Computed values

r2SCAN run on Os4Tc4CN in P3m1 finished: TDDFT absorption depth at 30.4 nm = 20.3 nm, TDDFT absorption depth at 58.4 nm = 3.9 nm, reflectance at a wavelength of 30.4 nm from time-dependent density functional theory = 0.76 %, reflectance at a wavelength of 58.4 nm from time-dependent density functional theory = 37.8 %